θ-CuAl$_2$ with Ta substituted on Cu sites at the (112)[1$\bar{1}$0] symmetric tilt grain boundary, areal solute density 1/0.83 nm⁻²; RPBE (remark: not checked against measurements); energy change on moving the solute from a substitutional site in bulk CuAl$_2$ to the most stable segregation site: -1.22 eV